Simulation summary

## Al3 Ce1 Co2 [P6/mmm]
r2SCAN results
remark: doubtful
lowest optical-branch frequency at the BZ center (negative for an imaginary mode): 106.8 cm⁻¹

## ordered Zn0.5Cd0.5Te [P-4m2], ε_[110] = +1.5%, uniaxial
r2SCAN results
mean ε_trans: -0.557 %

## Mn1 Pd5 [Cmmm]
PET-OMat-S (machine-learned potential) results
bulk modulus K: 147 GPa

## Ag7 Cu1 [Fmmm]
EAM (force field) results
lowest optical-branch frequency at the BZ center (negative for an imaginary mode): 68.51 cm⁻¹

## Br1 F3 Pd1 Tl2 [Amm2]
GLLB-SC results
remark: doubtful: the differences between the cells may be largely numerical noise or rounding
effective mass of electrons: 1.64 m0

## Ag1 H5 Mg2 [Cmcm]
HSE06 results
calculated minimum direct band gap: 2.066 eV

## P1 S2 [P-3m1], in the unit cell of AsS2
rev-vdW-DF2 results
stiffness matrix element C13: -0.67 GPa
stiffness matrix element C33: 20.43 GPa
stiffness matrix element C44: 8.37 GPa
Poisson's ratio (Voigt–Reuss–Hill average): 0.215
longitudinal acoustic velocity (polycrystalline average): 4.073 km s⁻¹
polycrystalline transverse sound velocity: 2.454 km s⁻¹

## Li3NpSe4 [Fmmm]
HSE06 results
remark: doubtful
calculated electronic band gap: 0.23 eV

## Ba2 Cs2 S1 Te2 [C2/m], in the unit cell of Cs2Pb2STe2
AK13 results
calculated minimum direct band gap: 3.836 eV

## baddeleyite-type TiO2 [P21/c], +3% uniaxial strain along [010], other dimensions held
HSE06 results
mean nearest-neighbour distance: 1.900 Å
shortest O–X distance (X in the first shell): 1.869 Å
longest O bond length in the first coordination shell: 2.350 Å

## Al1 Mg5 Pt6 [Immm]
MACE-MPA-0 (machine-learned potential) results
lowest optical-branch frequency at the BZ center (negative for an imaginary mode): 72.42 cm⁻¹

## Zr2InN [P63/mmc], +0.5% uniaxial strain along [0001]
PBEsol results
density of states N(E) averaged over approximately E_F ± 0.2 eV: 0.408 states/eV per atom
strain energy per atom: 0.235 meV per atom
uniaxial stress (tension positive): 0.858 GPa